First-principles data

[ωB97X-D3(BJ)] gaseous Rh(OH)⁺, quartet, cation of: hydroxorhodium (remark: a ground state's spin is unsure): zero-point energy = 0.320 eV
[ωB97X-D3(BJ)] gaseous V(CF3)Cl3⁺, singlet, cation of: trichloro(trifluoromethyl)vanadium: zero-point energy = 0.518 eV, lowest harmonic vibrational wavenumber = 67 1/cm, highest harmonic frequency = 1271 1/cm
[ωB97X-D3(BJ)] gaseous OsS2⁻, doublet, anion of: osmium disulfide: zero-point energy = 0.071 eV
[ωB97X-D3(BJ)] gaseous MgH(OH)⁺, doublet, rearranged, cation of: hydrido(hydroxo)magnesium: zero-point energy = 0.654 eV
[ωB97X-D3(BJ)] gaseous FeH2(CO)2⁺, quartet, rearranged, cation of: dicarbonyldihydridoiron: zero-point energy = 1.011 eV, lowest harmonic vibrational wavenumber = 55 1/cm, highest harmonic frequency = 3159 1/cm
[ωB97X-D3(BJ)] gaseous Si(OMe)2(OiPr)⁺, singlet, cation of: isopropoxodimethoxosilicon: zero-point energy = 5.095 eV
[ωB97X-D3(BJ)] gaseous GaF3(CO)⁻, doublet, anion of: carbonyltrifluorogallium: zero-point energy = 0.332 eV, lowest harmonic vibrational wavenumber = 60 1/cm, highest harmonic frequency = 1896 1/cm
[ωB97X-D3(BJ)] gaseous HfI(NMe2), name: (dimethylamido)iodohafnium: zero-point energy = 2.251 eV
[ωB97X-D3(BJ)] gaseous RuF2Cl⁻, quintet, anion of: chlorodifluororuthenium: zero-point energy = 0.094 eV
[ωB97X-D3(BJ)] gaseous Ga(SH), name: (sulfanyl)gallium: zero-point energy = 0.222 eV
[ωB97X-D3(BJ)] gaseous N(OH)⁺, doublet, cation of: hydroxonitrogen: zero-point energy = 0.372 eV
[ωB97X-D3(BJ)] gaseous OsCl3⁺, triplet, cation of: osmium trichloride: zero-point energy = 0.114 eV
[ωB97X-D3(BJ)] gaseous CF3CH2OH, name: 2,2,2-trifluoroethanol: zero-point energy = 1.584 eV
[ωB97X-D3(BJ)] gaseous PhPO3H2⁻, doublet, anion of: phenylphosphonic acid (remark: the ion is at best metastable): zero-point energy = 3.321 eV
[ωB97X-D3(BJ)] gaseous SeH(NEtMe), name: (ethylmethylamido)hydridoselenium: zero-point energy = 3.248 eV
[ωB97X-D3(BJ)] gaseous Hf(SiMe3)Cl3⁺, doublet, cation of: trichloro(trimethylsilyl)hafnium: zero-point energy = 3.116 eV